DFT results

Pb<sub>3</sub>CdTe<sub>4</sub> (space group No. 47), (001) biaxial strain, ε = +1%
functional: r2SCAN
lowest optical phonon at the zone centre (negative if imaginary): -50.58 cm⁻¹

InAl<sub>2</sub>NAs<sub>2</sub> (space group No. 44), (100) biaxial strain, ε = -1.5%
functional: HSE06
lowest optical phonon at the zone centre (negative if imaginary): 103.9 cm⁻¹

ordered Rb<sub>0.5</sub>K<sub>1.5</sub>S (space group No. 115)
functional: r2SCAN
lowest optical phonon at the zone centre (negative if imaginary): 67.41 cm⁻¹
mean lattice thermal conductivity at 300 K: 1.978 W/(m K)
lattice thermal conductivity across the c axis at 300 K: 2.072 W/(m K)
lattice thermal conductivity along the c axis at 300 K: 1.789 W/(m K)
mean lattice thermal conductivity at 300 K with a single isotope of each element: 1.983 W/(m K)

Fe<sub>3</sub>PtPd<sub>2</sub> (space group No. 65)
functional: EAM (force field)
lowest optical phonon at the zone centre (negative if imaginary): 104.8 cm⁻¹

rhombohedral CoO3Ta (space group R-3, no. 148)
functional: PET-OMat-S (machine-learned potential)
lowest optical phonon at the zone centre (negative if imaginary): 101.1 cm⁻¹

ordered Hf<sub>0.5</sub>Zr<sub>0.5</sub>TiAs (space group No. 107), at p = 10 GPa
functional: PBEsol
lowest optical phonon at the zone centre (negative if imaginary): 114.0 cm⁻¹

cubic tantalum monocarbide, (110) biaxial strain, ε = -0.5%
functional: PET-OMat-S (machine-learned potential)
lowest optical phonon at the zone centre (negative if imaginary): 517.3 cm⁻¹

Hf<sub>3</sub>MoC<sub>4</sub> (space group No. 47)
functional: PET-OMat-S (machine-learned potential)
lowest optical phonon at the zone centre (negative if imaginary): 97.63 cm⁻¹